Hf2Rh6C(111) slab (Fm-3m), film thickness 13.7 Å | r²SCAN | specific surface energy: 2.46 J/m^2
BaGa3Al (I4mm), (100) surface, 6.8 Å film | r²SCAN | N(E) within ~0.2 eV of EF: 0.549 states/eV per atom
Mo6IrCu (Pm-3), Pt(Cu), on 1 of 4 sublattice sites | r2SCAN+SOC | substitutional energy: -1.00 eV
Ba6PtNi (P-31c) | r2SCAN+rVV10 (remark: doubtful: it includes the strain energy of another functional's geometry) | formation energy per atom: -0.21 eV per atom